{"formula": "hafnium lanthanum oxide glass (La/(Hf+La) = 0.05)", "xc": "r2SCAN+rVV10", "remark": "a learned potential made the glass; this method failed its lab check; its conductivities tend to be low", "Allen–Feldman thermal conductivity κAF at T = 600 K [W m⁻¹ K⁻¹]": 0.979}
{"formula": "As–Te–Se glass (12 at.% As, 50 at.% Te and 38 at.% Se)", "xc": "r2SCAN+rVV10", "remark": "a learned potential made the glass; this method failed its lab check; its conductivities tend to be low", "Allen–Feldman thermal conductivity κAF at T = 600 K [W m⁻¹ K⁻¹]": 0.137}
{"formula": "germanium niobium titanium oxide glass (Nb/(Ge+Nb+Ti) = 0.29, Ti/(Ge+Nb+Ti) = 0.08)", "xc": "r2SCAN+rVV10", "remark": "a learned potential made the glass; the cells have voids; this method failed its lab check; its conductivities tend to be low", "Allen–Feldman thermal conductivity κAF at T = 100 K [W m⁻¹ K⁻¹]": 0.367, "Allen–Feldman thermal conductivity κAF at T = 150 K [W m⁻¹ K⁻¹]": 0.473, "Allen–Feldman thermal conductivity κAF at T = 200 K [W m⁻¹ K⁻¹]": 0.541, "Allen–Feldman thermal conductivity κAF at T = 250 K [W m⁻¹ K⁻¹]": 0.589, "Allen–Feldman thermal conductivity κAF at T = 400 K [W m⁻¹ K⁻¹]": 0.672, "Allen–Feldman thermal conductivity κAF at T = 500 K [W m⁻¹ K⁻¹]": 0.701}
{"formula": "hafnium tungsten oxide glass (W/(Hf+W) = 0.17)", "xc": "r2SCAN+rVV10", "remark": "a learned potential made the glass; this method failed its lab check; its conductivities tend to be low", "Allen–Feldman thermal conductivity κAF at T = 600 K [W m⁻¹ K⁻¹]": 0.839}
{"formula": "In-Zn-Sn-O glass (cation ratio In:Zn:Sn = 61:30:9)", "xc": "r2SCAN+rVV10", "remark": "a learned potential made the glass; this method failed its lab check; its conductivities tend to be low", "Allen–Feldman thermal conductivity κAF at T = 600 K [W m⁻¹ K⁻¹]": 0.899}
{"formula": "lanthanum zirconium oxide glass (Zr/(La+Zr) = 0.1)", "xc": "r2SCAN+rVV10", "remark": "a learned potential made the glass; this method failed its lab check; its conductivities tend to be low", "Allen–Feldman thermal conductivity κAF at T = 100 K [W m⁻¹ K⁻¹]": 0.425, "Allen–Feldman thermal conductivity κAF at T = 150 K [W m⁻¹ K⁻¹]": 0.548, "Allen–Feldman thermal conductivity κAF at T = 200 K [W m⁻¹ K⁻¹]": 0.623, "Allen–Feldman thermal conductivity κAF at T = 250 K [W m⁻¹ K⁻¹]": 0.671, "Allen–Feldman thermal conductivity κAF at T = 400 K [W m⁻¹ K⁻¹]": 0.737, "Allen–Feldman thermal conductivity κAF at T = 500 K [W m⁻¹ K⁻¹]": 0.755}
{"formula": "amorphous Zn66In34 oxide", "xc": "r2SCAN+rVV10", "remark": "a learned potential made the glass; this method failed its lab check; its conductivities tend to be low", "Allen–Feldman thermal conductivity κAF at T = 100 K [W m⁻¹ K⁻¹]": 0.466, "Allen–Feldman thermal conductivity κAF at T = 150 K [W m⁻¹ K⁻¹]": 0.595, "Allen–Feldman thermal conductivity κAF at T = 200 K [W m⁻¹ K⁻¹]": 0.681, "Allen–Feldman thermal conductivity κAF at T = 250 K [W m⁻¹ K⁻¹]": 0.738, "Allen–Feldman thermal conductivity κAF at T = 400 K [W m⁻¹ K⁻¹]": 0.824, "Allen–Feldman thermal conductivity κAF at T = 500 K [W m⁻¹ K⁻¹]": 0.848}
{"formula": "hafnium lanthanum yttrium silicon oxide glass (La/(Hf+La+Y+Si) = 0.19, Y/(Hf+La+Y+Si) = 0.19, Si/(Hf+La+Y+Si) = 0.09)", "xc": "r2SCAN+rVV10", "remark": "a learned potential made the glass; this method failed its lab check; its conductivities tend to be low", "Allen–Feldman thermal conductivity κAF at T = 600 K [W m⁻¹ K⁻¹]": 0.904}
{"formula": "amorphous Si73C27 at 2.199 g/cm³", "xc": "r2SCAN+rVV10", "remark": "a learned potential made the glass; this method failed its lab check; its conductivities tend to be low", "Allen–Feldman thermal conductivity κAF at T = 600 K [W m⁻¹ K⁻¹]": 0.734}
{"formula": "Si–Se glass (37 at.% Si and 63 at.% Se)", "xc": "r2SCAN+rVV10", "remark": "a learned potential made the glass; this method failed its lab check; its conductivities tend to be low", "Allen–Feldman thermal conductivity κAF at T = 600 K [W m⁻¹ K⁻¹]": 0.181}
{"formula": "hafnium aluminum oxide glass (Al/(Hf+Al) = 0.05)", "xc": "r2SCAN+rVV10", "remark": "a learned potential made the glass; this method failed its lab check; its conductivities tend to be low", "Allen–Feldman thermal conductivity κAF at T = 100 K [W m⁻¹ K⁻¹]": 0.406, "Allen–Feldman thermal conductivity κAF at T = 150 K [W m⁻¹ K⁻¹]": 0.562, "Allen–Feldman thermal conductivity κAF at T = 200 K [W m⁻¹ K⁻¹]": 0.683, "Allen–Feldman thermal conductivity κAF at T = 250 K [W m⁻¹ K⁻¹]": 0.773, "Allen–Feldman thermal conductivity κAF at T = 400 K [W m⁻¹ K⁻¹]": 0.920, "Allen–Feldman thermal conductivity κAF at T = 500 K [W m⁻¹ K⁻¹]": 0.966}
{"formula": "amorphous Sb29Ge20Si20Te31", "xc": "r2SCAN+rVV10", "remark": "a learned potential made the glass; this method failed its lab check; its conductivities tend to be low", "Allen–Feldman thermal conductivity κAF at T = 600 K [W m⁻¹ K⁻¹]": 0.147}
{"formula": "HfSiON glass (30.6 at.% Hf, 7.7 at.% Si, 32.1 at.% O and 29.6 at.% N)", "xc": "r2SCAN+rVV10", "remark": "a learned potential made the glass; this method failed its lab check; its conductivities tend to be low", "Allen–Feldman thermal conductivity κAF at T = 600 K [W m⁻¹ K⁻¹]": 0.891}
{"formula": "hafnium lead silicon oxide glass (Pb/(Hf+Pb+Si) = 0.12, Si/(Hf+Pb+Si) = 0.05)", "xc": "r2SCAN+rVV10", "remark": "a learned potential made the glass; this method failed its lab check; its conductivities tend to be low", "Allen–Feldman thermal conductivity κAF at T = 600 K [W m⁻¹ K⁻¹]": 0.848}
{"formula": "amorphous Ti38Nb29Si17Al16 oxide", "xc": "r2SCAN+rVV10", "remark": "a learned potential made the glass; this method failed its lab check; its conductivities tend to be low", "Allen–Feldman thermal conductivity κAF at T = 600 K [W m⁻¹ K⁻¹]": 1.14}
{"formula": "Ge–Te–Se glass (30 at.% Ge, 43 at.% Te and 27 at.% Se)", "xc": "r2SCAN+rVV10", "remark": "a learned potential made the glass; this method failed its lab check; its conductivities tend to be low", "Allen–Feldman thermal conductivity κAF at T = 100 K [W m⁻¹ K⁻¹]": 0.122, "Allen–Feldman thermal conductivity κAF at T = 150 K [W m⁻¹ K⁻¹]": 0.127, "Allen–Feldman thermal conductivity κAF at T = 200 K [W m⁻¹ K⁻¹]": 0.129, "Allen–Feldman thermal conductivity κAF at T = 250 K [W m⁻¹ K⁻¹]": 0.130, "Allen–Feldman thermal conductivity κAF at T = 400 K [W m⁻¹ K⁻¹]": 0.131, "Allen–Feldman thermal conductivity κAF at T = 500 K [W m⁻¹ K⁻¹]": 0.131}